Computed values

Task: estimate the r2SCAN on r2SCAN+rVV10 geometries result for a surface Al atom (bonded to 5 O, and to O of the adsorbate; 3.4 Å below the adsorbate-free surface's top heavy atom) beside intact adsorbed H2O on amorphous Al2O3 with 7.2 OH groups/nm² (coverage 0.90 per nm²) (remark: one small patch, and a learned potential made the glass; the surface is metastable, as it has a lower form).
Answer: Bader charge of Al (ground state) 2.52 e and Bader charge of Al (with the core hole, counting its charge) 2.99 e

Task: estimate the r2SCAN on r2SCAN+rVV10 geometries result for a surface Al atom (bonded to 3 N, and to N of the adsorbate; level with the adsorbate-free surface's top heavy atom) beside intact adsorbed NH3 on bare, unpassivated (10-10) AlN (coverage 1.08 per nm²).
Answer: Bader charge of Al (ground state) 2.40 e and Bader charge of Al (with the core hole, counting its charge) 2.70 e